Computed values

## Y4ScSb5 (I4/m), (100) surface, d_slab = 4.8 Å
DFT (r2SCAN) results
surface energy per unit area: 0.9 J/m²

## Fe2Ni5 (R-3m), (11-20) surface, 6.1 Å film
EAM (force field) results
surface energy per unit area: 2.0 J/m²

## Fe5Pt4Pd (P4/mmm), (110) surface, d_slab = 3.8 Å
hybrid DFT (HSE06) results
remark: doubtful: it includes the strain energy of another functional's geometry
surface energy per unit area: 1.9 J/m²

## InAl2As3 (Cc), (010) surface, d_slab = 18.5 Å
SOGGA results
remark: doubtful: it includes the strain energy of another functional's geometry
surface energy per unit area: 0.7 J/m²